Calculated properties

Compound; System; Functional; Remark; Result
P adlayer on the Si-terminated t-MoSi2(112) surface; 1.24 nm² cell; RPBE//rev-vdW-DF2; "not checked against measurements; the surface itself rearranges; lies above a mixture of thinner and denser layers in rev-vdW-DF2"; average formation energy per adsorbate at a coverage of 9.7 nm⁻², relative to gas-phase PH3 and H2 -0.22 eV
an adlayer of atomic N on Si/Ti-terminated C54-TiSi2(131) (axes a < b < c); 1.11 nm² cell; RPBE//rev-vdW-DF2; "not checked against measurements; the surface itself rearranges"; average formation energy per adsorbate at a coverage of 16.3 nm⁻², relative to gas-phase N2 -0.66 eV
EtCp-covered Ru(10-11); 1.59 nm² cell; optB88-vdW//rev-vdW-DF2; not checked against measurements; "average formation energy per adsorbate at a coverage of 0.6 nm⁻², relative to gas-phase CH4 and H2 4.41 eV; average formation energy per adsorbate at a coverage of 1.3 nm⁻², relative to gas-phase CH4 and H2 4.52 eV; average formation energy per adsorbate at a coverage of 1.9 nm⁻², relative to gas-phase CH4 and H2 4.60 eV; average formation energy per adsorbate at a coverage of 2.5 nm⁻², relative to gas-phase CH4 and H2 4.58 eV; average formation energy per adsorbate at a coverage of 3.2 nm⁻², relative to gas-phase CH4 and H2 5.08 eV; average formation energy per adsorbate at a coverage of 3.8 nm⁻², relative to gas-phase CH4 and H2 5.35 eV"